Simulation summary

At the rev-vdW-DF2 level, the band of the symmetric C-H stretch of CH3 bonded to Ga (2 modes per cell) at the reacting site after the step O-H* + GaMe3 → O-GaMe2* + CH4 on α-cristobalite SiO2(101) with 4.9 single silanols per nm² (1.6 nm² cell) (remark: the product may have lower forms) shows an average length of the stretching bonds of 1.101 Å.